First-principles data

crystal & case & method & remark & E$_{B}$(Ru 3d5/2) (E$_{F}$ = 0, calibrated to one experimental line) [eV] & ΔBE(Ru 3d5/2) vs. the substrate peak [eV] \\
\hline
clean Ru(0001) surface & surface Ru atom (bonded to 9 Ru, and to N and Hf of the adsorbate; 0.2 Å above the adsorbate-free surface's top heavy atom; one of 2 alike) beside intact adsorbed Hf(NEt2)4, coverage 0.63 per nm² & PBEsol ΔSCF on r²SCAN+rVV10 geometries & its lab check passed, but had no case like this & 279.75 & -0.25 \\